Simulation summary

DFT (PBEsol) predicts that the (010) surface of PtNi2Cu3 (space group Cm) (5.2 Å film) has a N(E) within ~0.2 eV of EF of 1.129 states/eV per atom, a DOS spin polarization near EF of -57.36 % and a maximum atom-resolved spin moment of 0.661 μB.
DFT (PBEsol) gives a neutral missing Pd atom in Ba2Pd6AlB (space group C2/m) (30-atom supercell) (remark: doubtful: it relaxed to a cell whose proportions differ from the given one's by over 8%) a N(E) within ~0.4 eV of EF of 0.392 states/eV per atom.
HISS gives a RbAgO2(100) slab (space group Cmcm) (film 11.6 angstroms in thickness) a calculated min. direct gap of 3.420 eV.
BEEF-vdW predicts that a (110) film of VFe2Pt3 (about 8 Å thick ({110} on the underlying tetragonal axes)) has an E_vac − EF of 5.05 eV.
r2SCAN+D3(BJ) gives a sheet of SrBi2O4 (space group R-3m) (2 layers) a calculated min. direct gap of 2.955 eV.
r2SCAN+SOC gives a neutral missing Ca atom in SrCaGa4 (space group F-43m) (pure-element reservoirs, 48-atom supercell) (remark: doubtful: it includes the strain energy of another functional's geometry) a defect formation energy of 1.50 eV.
WC gives neutral F in an interstitial position in Li3TaSSe3 (space group R3m) (pure-element reservoirs, 32-atom supercell) (remark: doubtful: it includes the strain energy of another functional's geometry) a defect formation energy of -1.95 eV.
vdW-DF gives neutral interstitial Sn in NbSn2S6 (space group R-3) (pure-element reservoirs, 36-atom supercell) (remark: doubtful: it includes the strain energy of another functional's geometry) a defect formation energy of 0.34 eV.